We ran PBEsol on HSE06 geometries on substitutional As on the Ga site (As_Ga) in GaN (charge +1, spin 1/2, about C3v symmetry, nucleus: N with 3 Ga at 1.93 Å and 1 As at 2.16 Å, with the most spin) (remark: this charge is never the stable one) and found that its ¹⁴N Fermi contact hyperfine constant is 83.1 MHz, its ¹⁴N anisotropic hyperfine constant b (A∥ = a + 2b) is 13.9 MHz, its ¹⁴N nuclear quadrupole coupling constant is 1.09 MHz and its site spin magnetisation (Voronoi-cell integration) is 0.290 electrons.